{"compound": "monoclinic Cs₂BaSrBr₆", "space_group": "P2₁/c", "method": "DFT-HSE06", "computed smallest direct gap [eV]": 5.87, "computed SOC-corrected band gap [eV]": 5.70, "computed smallest same-k valence-to-conduction gap with SOC [eV]": 5.70}
{"compound": "orthorhombic LaCuO₃", "space_group": "Pbcm", "method": "DFT-r2SCAN", "modulus of rigidity [GPa]": 54.7, "elastic modulus [GPa]": 144, "Poisson's ratio (μ)": 0.31, "ρ [g/cm³]": 5.99, "K [GPa]": 124, "universal anisotropy index A^U": 0.46}
{"compound": "tetragonal HfCu₄Si₂", "space_group": "P4₂/mnm", "method": "DFT-r2SCAN", "Bader volume averaged over Hf sites [Å3]": 14.1, "Bader volume averaged over Cu sites [Å3]": 12.1, "Bader volume averaged over Si sites [Å3]": 15.3}
{"compound": "orthorhombic ordered Mg₁.₅Zn₁.₅Pd", "space_group": "Cmcm", "method": "DFT-r2SCAN", "V_zz(Pd) [×10²¹ V/m²]": 2.82, "asymmetry parameter η of the Pd EFG tensor": 0.02, "magnitude of C_Q(Pd) [MHz]": 45.0, "highest nuclear quadrupole resonance frequency of palladium [MHz]": 13.5}
{"compound": "orthorhombic BaCoSb₂", "space_group": "Cmcm", "method": "r2SCAN+rVV10", "per-atom electron population of the occupied Sb(5p) states": 3.9, "antimony 5p band centre (filled states only, Fermi level at zero) [eV]": -2.97}
{"compound": "tetragonal La₂Cu₃ZnGa₄", "space_group": "P4̄m2", "method": "DFT-r2SCAN", "V_zz(La) [×10²¹ V/m²]": 6.50, "asymmetry parameter η of the La EFG tensor": 0.24, "magnitude of C_Q(La) [MHz]": 32.4, "highest nuclear quadrupole resonance frequency of lanthanum [MHz]": 6.89, "V_zz(Zn) [×10²¹ V/m²]": -2.45, "asymmetry parameter η of the Zn EFG tensor": 0.00}
{"compound": "rhombohedral PZT 50/50", "space_group": "R3", "method": "DFT-r2SCAN", "n-type DOS effective mass [mₑ]": 7.1, "effective density of states in the conduction band at 300 K [cm⁻³]": 4.8e+20, "energy offset of the second conduction band from the first [eV]": 0.00, "hole effective mass m_p* [mₑ]": 0.98, "DOS effective mass m*_DOS (holes) [mₑ]": 1.9, "300 K effective density of valence-band states N_V [cm⁻³]": 6.7e+19}
{"compound": "orthorhombic SrMg₂In₃", "space_group": "Cmcm", "method": "DFT-r2SCAN", "magnitude of C_Q(Mg) [MHz]": 2.89, "highest nuclear quadrupole resonance frequency of magnesium [MHz]": 0.824}